Computed values

hybrid DFT (HSE06) predicts that CsZnTiOF5 (Imma) has a volume of 15.7 Å³ per atom. DFT (r2SCAN) predicts that Mn(SeO3)2 (P21/c) has a volume of 14.0 Å³ per atom.